{"compound": "SnHfSrBaO6", "space_group": "P42/mmc", "method": "MACE-MPA-0 (machine-learned potential)", "G_VRH [GPa]": 89.87, "E_Hill [GPa]": 223.5, "C11 [GPa]": 266.0, "C12 [GPa]": 95.37, "C13 [GPa]": 76.74, "C33 [GPa]": 276.8}
{"compound": "SnHfS2Se2", "system": "freestanding sheet, +1% uniaxial strain in its plane, at right angles to a shortest lattice vector", "method": "r2SCAN", "in-plane transverse strain [%]": -0.209}
{"compound": "PdNi2TaTi2Ge3", "space_group": "Amm2", "system": "+1.5% biaxial strain in the (001) plane", "method": "vdW-DF", "atomic volume [Å3/atom]": 15.7}
{"compound": "VScBr6", "space_group": "P-31m", "method": "r2SCAN", "electronic density of states near the Fermi level (within about 0.2 eV) [states/eV per atom]": 0.671, "spin polarisation near the Fermi level [%]": 100, "largest atomic spin magnetic moment [μ_B]": 1.865}